Calculated properties

Task: estimate the DFT-r2SCAN result for HfTi3Cr3N7 (I4mm) (remark: not the ground state).
Answer: D(E) averaged from about 0.4 eV below to about 0.4 eV above EF 0.326 states/eV per atom, spin polarization near the Fermi level 2.60 % and largest atomic spin magnetic moment 2.529 Bohr magnetons

Task: estimate the r²SCAN+SOC result for Sb substituting for P in CaFeIrP2 (I-4m2) (1 in 10).
Answer: D(E) averaged from about 0.4 eV below to about 0.4 eV above EF 0.409 states/eV per atom

Task: estimate the DFT-r2SCAN result for a neutral Sn vacancy in AuInSn (P63mc) (24-atom cell).
Answer: D(E) averaged from about 0.4 eV below to about 0.4 eV above EF 0.408 states/eV per atom

Task: estimate the DFT-PBEsol result for tetragonal AlPd6Y (P4/mmm).
Answer: D(E) averaged from about 0.4 eV below to about 0.4 eV above EF 0.668 states/eV per atom

Q: What does DFT-r2SCAN give for a substitutional rhenium impurity at the copper site in rhombohedral CuLaO3 (1/8 substitution) (remark: doubtful: a missing or small moment may come from starting with too little spin, or none)?
A: The D(E) averaged from about 0.4 eV below to about 0.4 eV above EF is 0.195 states/eV per atom.

Q: What does DFT-r2SCAN give for a neutral As vacancy in YScAsSe (R3m) (28-atom cell)?
A: The D(E) averaged from about 0.4 eV below to about 0.4 eV above EF is 0.514 states/eV per atom.

Task: estimate the DFT-PBEsol result for a substitutional indium impurity at the zinc site (site 2 of 5) in orthorhombic AuY2Zn7 (C222) (1/21 substitution).
Answer: D(E) averaged from about 0.4 eV below to about 0.4 eV above EF 0.515 states/eV per atom

Q: What does DFT-PBEsol give for a substitutional cobalt impurity at the copper site in tetragonal Al4Cu4La3 (I-42m) (1/12 substitution)?
A: The D(E) averaged from about 0.4 eV below to about 0.4 eV above EF is 0.641 states/eV per atom.

Task: estimate the DFT-PBEsol result for a substitutional silver impurity at the molybdenum site in β-Mn-type Al2CMo3 (1/12 substitution).
Answer: D(E) averaged from about 0.4 eV below to about 0.4 eV above EF 0.598 states/eV per atom

Task: estimate the DFT (LDA) result for a substitutional silver impurity at the platinum site in hexagonal PdPtSn (P-62m) (1/9 substitution).
Answer: D(E) averaged from about 0.4 eV below to about 0.4 eV above EF 0.252 states/eV per atom

Task: estimate the DFT-PBEsol result for a substitutional hafnium impurity at the calcium site (next to 6 Ba and 6 Ca) in trigonal Ba2Ca7 (P-31m) (4.76% Hf-doped).
Answer: D(E) averaged from about 0.4 eV below to about 0.4 eV above EF 1.396 states/eV per atom

Q: What does r²SCAN+D3(BJ)-ATM+SOC give for tetragonal InIrRhZr (I-4m2)?
A: The D(E) averaged from about 0.4 eV below to about 0.4 eV above EF is 0.291 states/eV per atom.

Q: What does optB88-vdW give for PdBiSe (P213)?
A: The D(E) averaged from about 0.4 eV below to about 0.4 eV above EF is 0.416 states/eV per atom.

Task: estimate the BEEF-vdW result for a neutral palladium-on-magnesium antisite in tetragonal HfMg2Pd9 (P4/mmm) (supercell of 48 atoms).
Answer: D(E) averaged from about 0.4 eV below to about 0.4 eV above EF 0.761 states/eV per atom

Task: estimate the DFT-HSE06 result for cubic MoNb6Sn (Pm-3).
Answer: D(E) averaged from about 0.4 eV below to about 0.4 eV above EF 0.556 states/eV per atom

Task: estimate the DFT-PBEsol result for a substitutional gold impurity at the palladium site in cubic Fe12Pd3Pt (Im-3m) (1/6 substitution).
Answer: D(E) averaged from about 0.4 eV below to about 0.4 eV above EF 1.157 states/eV per atom, spin polarization near the Fermi level -42.51 %, total spin magnetic moment of the cell 66.21 Bohr magnetons and largest atomic spin magnetic moment 2.696 Bohr magnetons

Q: What does DFT-r2SCAN give for a substitutional titanium impurity at the chromium site in cubic CrRh3 (Pm-3m) (1/8 substitution)?
A: The D(E) averaged from about 0.4 eV below to about 0.4 eV above EF is 0.965 states/eV per atom, the spin polarization near the Fermi level is 23.71 %, the total spin magnetic moment of the cell is 12.26 Bohr magnetons and the largest atomic spin magnetic moment is 2.949 Bohr magnetons.

Task: estimate the GAM result for a substitutional silicon impurity at the aluminum site (site 3 of 3) in tetragonal Al4Ca2GePd3 (P-4m2) (25% Si-doped).
Answer: D(E) averaged from about 0.4 eV below to about 0.4 eV above EF 0.446 states/eV per atom

Q: What does DFT-PBEsol give for a neutral vacant zinc site in hexagonal CaCu2Zn3 (P6/mmm) (supercell of 36 atoms)?
A: The D(E) averaged from about 0.4 eV below to about 0.4 eV above EF is 0.453 states/eV per atom.

Task: estimate the r²SCAN+rVV10 result for a substitutional hafnium impurity at the titanium site (next to 12 Mo and 2 Ti) in orthorhombic Mo13Ti3 (Amm2) (1/6 substitution).
Answer: D(E) averaged from about 0.4 eV below to about 0.4 eV above EF 0.595 states/eV per atom

Task: estimate the r²SCAN-L result for a substitutional selenium impurity at the sulfur site (4-fold site) in rhombohedral MgS8Ti4 (R-3m) (3.12% Se-doped).
Answer: D(E) averaged from about 0.4 eV below to about 0.4 eV above EF 0.508 states/eV per atom

Task: estimate the DFT-r2SCAN result for a neutral vacant magnesium site (next to 1 Ga, 3 Mg and 12 Zn) in monoclinic GaMg3Zn8 (Cm) (supercell of 36 atoms).
Answer: D(E) averaged from about 0.4 eV below to about 0.4 eV above EF 0.283 states/eV per atom

Q: What does DFT (LDA) give for rhombohedral Ag3S8Ti3 (R-3m)?
A: The D(E) averaged from about 0.4 eV below to about 0.4 eV above EF is 0.374 states/eV per atom.

Task: estimate the r²SCAN+SOC result for tetragonal GaLa2Rh4Sn3 (P-4m2).
Answer: D(E) averaged from about 0.4 eV below to about 0.4 eV above EF 0.662 states/eV per atom